Computed values

PBE predicts that cubic perovskite potassium nickel trifluoride (space group Pm-3m) (-1.2% uniaxial strain along [110]) has a maximum site-projected spin moment of 1.537 μB, a strain energy of 0.677 meV per atom and a uniaxial stress (+ tensile, − compressive) of -1.187 GPa. When unstrained KNiF3 (perovskite, Pm-3m) is measured, the ordered moment is 1.9 μB (for Ni, neutron diffraction). PBE predicts that Mn6BP (space group C2) has a maximum site-projected spin moment of 1.840 μB.